- NiSnSe (Pca21): r²SCAN interband ε_2 at 0.5 eV 8.4, interband ε_2 at 0.75 eV 21, interband ε_2 at 1 eV 22, interband ε_2 at 1.25 eV 23, interband ε_2 at 1.5 eV 29, interband ε_2 at 2 eV 31
- monoclinic Mn2TiS6 (C2/m): r2SCAN+rVV10 distance between the nearest manganese and sulfur atoms 2.33 Å, distance between the nearest titanium and sulfur atoms 2.41 Å
- BiNbSe (C2/m): r²SCAN mean net atomic charge of Bi from Bader analysis -0.11 e, mean net atomic charge of Nb from Bader analysis 1.05 e, mean net atomic charge of Se from Bader analysis -0.94 e
- cubic TiFeRuIr (F-43m): r²SCAN small-sphere absorption in water over the 400–700 nm range 6.9 μm²/μm³, small-sphere absorption in water over the 700–1350 nm range 2.9 μm²/μm³